DFT results

RhZrAs (P31m, #157), neutral V_Zr center, 27 atoms/cell; DFT-r2SCAN; average outward relaxation of the first-neighbor shell around the defect 0.001 angstrom; maximum host-atom displacement 0.494 angstrom
Pd3Ca2 (Cmce, #64), (110) slab, 9.4 Å slab; r2SCAN+rVV10; work function Φ 3.60 eV
Al4NiSc2Si2 (I4/mmm, #139), (001) slab, 9.3 Å slab; DFT-HSE06; work function Φ 3.16 eV
Al5W (P6_322, #182), Sb_W center, site fraction 1/8; HSE12s; density of electronic states g(E) within roughly 0.4 eV on either side of the Fermi level 0.267 states/eV per atom
Al3Ga2InAs6 (Pmm2, #25), neutral As_i center, 24-atom supercell, referenced to the pure elements; DFT-HSE06 (remark: doubtful: it includes the strain energy of another functional's geometry); energy of formation 3.29 eV
Ag3Pd2Mg3 (P-62m, #189), (10-10) slab, 18.8 Å slab; DFT (LDA) (remark: doubtful: it includes the strain energy of another functional's geometry); surface energy γ 1.46 J/m²
IrHf2Si2 (P4/mbm, #127), (100) slab, 9.3 Å slab; rev-vdW-DF2; work function Φ 4.21 eV
Sn3Mg4 (Immm, #71), (100) slab, 4.9 Å slab; HSEsol; work function Φ 3.96 eV
SnRu2U2 (P4/mbm, #127), (100) slab, 3.7 Å slab; DFT-PBEsol; theoretical bandgap 0.00 eV
AlInCu2S4 (I-42m, #121), (100) slab, 5.4 Å slab; WC; VBM depth below vacuum 5.01 eV
WTi2Si2, (101)-oriented film, approximately 11 Å thick, indexed in the ordered unit cell, with Nb on the outermost Ti sites; DFT-PBEsol; density of electronic states g(E) within roughly 0.2 eV on either side of the Fermi level 0.518 states/eV per atom
Al9Ga6As2P10Sb3 (C2, #5), dopant pair: middle; DFT (LDA) (remark: doubtful: it includes the strain energy of another functional's geometry); pair binding energy (negative = bound) 0.029 eV
Pt2B (P6_3/mmc, #194), (10-11) slab, 9.8 Å slab; DFT-PBEsol; average nearest-neighbor distance ⟨d_NN⟩ 2.102 angstrom; z_max − z_min of the slab's atomic positions 8.596 angstrom; shortest interatomic distance d_min 2.061 angstrom
B2Al8P2Sb7As (Pm, #6); DFT-PBEsol; mixing enthalpy with respect to R3m BAl4PSb4 and R3m BAl4PAs4 -6.311 meV atom⁻¹
Tb3Tl2RbS6 (C2/m, #12); DFT-HSE06; maximum atom-resolved spin moment 5.900 μB
Al3LaO6 (C2/c, #15), (001) slab, 10.9 Å slab; DFT-r2SCAN; surface energy γ 1.71 J/m²
Ta3Ti5C4 (R3m, #160), Sc_Ti center (site 1 of 3), site fraction 1/20; DFT-PBEsol; density of electronic states g(E) within roughly 0.4 eV on either side of the Fermi level 0.615 states/eV per atom
Cd3Zn5S2Se4Te2 (Cm, #8); B3LYP (remark: doubtful: it includes the strain energy of another functional's geometry); mixing enthalpy with respect to Amm2 Cd4SSe2Te and Amm2 Zn4SSe2Te 17.85 meV atom⁻¹
MoInO4 (P21/c); PET-OMat-S (machine-learned potential); average volume per atom 12.4 A^3/atom
Zn2SnSe4 (I-4), V substituting for Sn, 1 in 5; DFT-r2SCAN; total spin moment m_s of the cell 1 μB; maximum atom-resolved spin moment 1.124 μB
In2CoNiSb2 (R3m); DFT-PBEsol; lowest optical-branch frequency at the BZ center (negative for an imaginary mode) 75.94 1/cm
SnZn4GeO8 (C2/m, #12), neutral V_Zn center (6-fold site), 28 atoms/cell; DFT-r2SCAN; theoretical widest gap in the density of states around E_F 1.389 eV; theoretical E_gap (HOMO-LUMO) 0.000 eV
MnCu2SiS4 (I-42m, #121), (100) slab, 10.6 Å slab; DFT-PBEsol; VBM depth below vacuum 6.10 eV
CaSbO4 (P-1, #2), Cl_O center (site 2 of 4), site fraction 1/16; DD-PBE0 (remark: doubtful); theoretical widest gap in the density of states around E_F 2.564 eV
Ti2HfGeO8 (Pm, #6); rSCAN; theoretical widest gap in the density of states around E_F 3.271 eV; theoretical E_gap (HOMO-LUMO) 3.271 eV
Sc2Pd (Fd-3m), Ag substituting for Pd, 1 in 8; DFT-r2SCAN (remark: doubtful: the moment doesn't fit the electron count, so bands are partly filled on this k-mesh); total spin moment m_s of the cell 0.752 μB; maximum atom-resolved spin moment 0.055 μB
HfW2TiO8 (Cmm2), neutral H interstitial, 24-atom cell; LAK; density of electronic states g(E) within roughly 0.4 eV on either side of the Fermi level 0.293 states/eV per atom
AgCu3Zr2Si4 (C222, #21); DFT-r2SCAN; mass per unit volume 6.593 g/cm3; average nearest-neighbor distance ⟨d_NN⟩ 2.440 angstrom; a 5.356 angstrom; b-axis lattice constant 10.41 angstrom; cell length c 5.361 angstrom; mean Cu–neighbor distance (8 nearest neighbors) 2.528 angstrom
Al2B4SbPAs4 (Cm, #8); DFT-r2SCAN; bulk elastic modulus 105 GPa
FeCo5Ni12 (Cmmm); DFT-HSE06; density of electronic states g(E) within roughly 0.4 eV on either side of the Fermi level 0.341 states/eV per atom; degree of spin polarisation around E_F -32.71 %; maximum atom-resolved spin moment 3.337 μB
In3Se2 (Fdd2), (100) surface, 6.1 Å film; HSEsol (remark: doubtful); work function Φ 4.76 eV
TiWSi3C5 (P3m1, #156), neutral V_C center (next to 3 Si and 1 W), 40-atom supercell, referenced to the pure elements; DFT-HSE06 (remark: doubtful: it includes the strain energy of another functional's geometry); energy of formation 1.59 eV